DFT results

formula	system	functional	remark	result
Mo/o-Hf0.5Zr0.5O2/Mo stack in short circuit ((001)-oriented Pca2_1 film, (110)-oriented metal)	8 cation planes thick, ordered alloy, at -1% biaxial strain, bcc Mo strained to fit the film, abrupt single-domain model, polarization counted from cubic fluorite	r²SCAN+rVV10	not checked against measurements	minimum in-plane principal strain applied to the electrode to match the film (positive for tension) -0.3 %; upper principal value of the electrode's lattice-mismatch strain when fitted to the film (positive if stretched) 1.5 %
gaseous SbCl2(OMe)	name: dichloro(methoxo)antimony	r²SCAN-D4//ωB97X-D3(BJ)	not checked against measurements	VIE 10.14 eV; adiabatic ionization energy 9.62 eV; adiabatic electron affinity (EA_a) 1.52 eV; anion vertical detachment energy 3.14 eV
MoO2Cl2 on amorphous HfO2 with fluorine at 6.7 per nm²	coverage 0.84 per nm², intact	rev-vdW-DF2//r²SCAN+rVV10	not checked against measurements; one small patch, and a learned potential made the glass; the surface is metastable, as it has a lower form; at best metastable, as a reacted form is lower in r2SCAN+rVV10	ΔE_ads (negative means binding) -1.12 eV
CH2C(CH2)NC(ads) on NiSi(111) with Ni/Si termination	-	rev-vdW-DF2	-	nearest-neighbour C_ads–Si_surf distance 1.84 angstrom; nearest-neighbour C_ads–Ni_surf distance 1.86 angstrom; nearest-neighbour N_ads–Si_surf distance 1.90 angstrom; r(C–N) within the adsorbate 1.36 angstrom; C–C bond distance in the adsorbate 1.45 angstrom; r_max(C–H), adsorbate-internal bonds 1.10 angstrom